Calculated properties

triclinic CsRe$_3$O$_6$F$_{10}$ (P$\bar{1}$) by DFT (r2SCAN) → electrons per atom (filled shells, F 2p) 5.5, band centre from the valence band top (filled shells, F 2p) -2.64 eV
cubic ordered Ta$_{0.5}$Nb$_{0.5}$ (Pm$\bar{3}$m) by DFT (r2SCAN) → unscreened plasma energy of free electrons 8.97 eV, lowest plasmon 11.27 eV, plasmonic quality −ε1/ε2 at 633 nm 0.29, sunlight absorbed by an opaque piece 32 %, daylight through a 10 nm film 34 %, mean interband ε2 from 800 to 2500 nm 6.9